Calculated properties

formula  symmetry  case  theory  calculated bandgap energy [eV]
tetragonal Mn-Zn-Sn compound MnZnSn  P4/nmm, #129  lattice fixed to that of MnZnGe  r²SCAN  0.00